Calculations on an O atom (bonded to 3 In and 1 Zn; 3.44 Å from the defect) at an O vacancy (charge +2; the missing O was bonded to 1 In, 1 Ga and 1 Zn; nearest metals In at 2.2 Å, Zn at 2.2 Å, Ga at 2.8 Å, Zn at 3.1 Å and In at 3.5 Å) in a-InGaZnO₄ at a low density of 5.24 g/cm³ with r2SCAN (remark: such values missed their lab check; a learned potential made the glass; includes a lasting rearrangement of the glass) yield a quadrupole coupling C_Q of ¹⁷O of 3.83 MHz and a field-gradient asymmetry η of 0.47.